Calculated properties

According to optB88-vdW//r²SCAN+rVV10, the reaction O-H* + Ru(EtCp)2 → O-Ru(EtCp)* + EtCpH (Ru(EtCp)2 = bis(ethylcyclopentadienyl)ruthenium) at a full inhibitor layer of aniline (bound by aniline + OH* → C6H6N* + H2O; 3.6 per nm²) on wurtzite-type CoO(0001) surface with a bridging OH coverage of 5.7 nm⁻² (model of the native oxide of Co) (slab cell with a surface area of 1.40 nm²) (remark: not checked against measurements; other bonds change too; this method nearly closes the oxide's gap) has a reaction energy before product desorption, relative to the separated reactants of 0.69 eV and a net reaction energy with reactants and products at infinite separation of 0.87 eV.